Calculated properties

[r²SCAN+SOC] Sc4GaAlN2 (No. 187), (11-20) surface plane, 4.8-Å-thick slab (remark: doubtful: it includes the strain energy of another functional's geometry): E_surf = 1.63 J/m²
[r²SCAN+rVV10] Co2Cu5 (I4/mmm), (101) surface, 10.0 Å film (remark: doubtful: it includes the strain energy of another functional's geometry): E_surf = 2.35 J/m²
[PET-OMAD-S (machine-learned potential)] Hf2MoIn (No. 123), (110) surface plane, 9.7-Å-thick slab: E_surf = 1.83 J/m²
[r²SCAN+SOC] SrPd2Sb (No. 62), (010) surface plane, 10.6-Å-thick slab (remark: doubtful: it includes the strain energy of another functional's geometry): E_surf = 1.03 J/m²
[PBEsol] Ir3CoSi2 (No. 26), (110) surface plane, 3.5-Å-thick slab: E_surf = 2.62 J/m²
[HISS] Ga3Al2P5 (No. 44), (100) surface plane, 5.8-Å-thick slab (remark: doubtful: it includes the strain energy of another functional's geometry): E_surf = 1.08 J/m²
[vdW-DF2] Cs3Au2Br (P4/mmm), (110) surface, 11.9 Å film (remark: doubtful: it includes the strain energy of another functional's geometry): E_surf = 0.22 J/m²
[PBEsol] SrCaAg (No. 107), (100) surface plane, 9.5-Å-thick slab: E_surf = 0.67 J/m²
[HSEsol] Cs2CeI6 (No. 225), (111) surface plane, 13.6-Å-thick slab (remark: doubtful: it includes the strain energy of another functional's geometry): E_surf = 0.05 J/m²
[rev-vdW-DF2] Sc3Sn (No. 221), (111) surface plane, 10.3-Å-thick slab (remark: doubtful: it includes the strain energy of another functional's geometry): E_surf = 1.24 J/m²
[WC] Ga3Al2PAs4 (No. 8), (010) surface plane, 8.0-Å-thick slab (remark: doubtful: it includes the strain energy of another functional's geometry): E_surf = 0.80 J/m²
[HSE06] YPo (No. 225), (001) surface plane, 15.6-Å-thick slab (remark: doubtful: it includes the strain energy of another functional's geometry): E_surf = 0.10 J/m²
[r²SCAN] BaTiV2O8 (No. 12), (110) surface plane, 14.1-Å-thick slab (remark: doubtful: the cell isn't fully relaxed): E_surf = 1.51 J/m²
[vdW-DF-C09] Lu2Pt (Pnma), (010) surface, 9.2 Å film (remark: doubtful: it includes the strain energy of another functional's geometry): E_surf = 1.59 J/m²
[WC] Ta6Mo5Co (Immm), (001) surface, 20.2 Å film (remark: doubtful: it includes the strain energy of another functional's geometry): E_surf = 3.20 J/m²
[HSE06] MgHfO3 (No. 148), (10-11) surface plane, 8.7-Å-thick slab: E_surf = 1.55 J/m²